Computed values

GGA-PBEsol gives the (110) surface plane of Al2 Co3 Cu1 in P4mm, #99 (3.9 Å film) a net magnetization of 0.65 μ_B/atom.

r²SCAN predicts that S substituting for O (site 2 of 3) in Sr3Hf2O7 in Ccce (1 in 14) (remark: doubtful) has a substitutional energy of 2.24 eV.

BEEF-vdW gives Y3Zn4Al7 in C2/m a density of electronic states g(E) within roughly 0.4 eV on either side of the Fermi level of 0.369 states/eV per atom.

MS-B86bl gives Hf1 Se1 Ta1 in P4/nmm, #129 a density of electronic states g(E) within roughly 0.4 eV on either side of the Fermi level of 0.554 states/eV per atom.

As measured, SiO2 (amorphous, fused quartz) has a bulk modulus of 36.5 GPa (approximate). GGA-PBEsol gives β-cristobalite SiO2 in I-42d a bulk modulus B_0 of 22 GPa.

HSE gives the (112̄0) surface plane of Ag1 La1 Se1 Te1 in R3̄m, #166 (4.7 Å film) a valence band maximum below the vacuum level of 5.44 eV.

GGA-PBEsol predicts that a cobalt-for-zinc substitution in N1 Ni6 Zn2 in P4/mmm, #123 (1 in 8) has a substitutional energy of 1.32 eV.

GGA-PBEsol predicts that Ag1 Mg1 O2 in Cmmm, #65 has a cell volume per atom of 11.7 Å³/atom.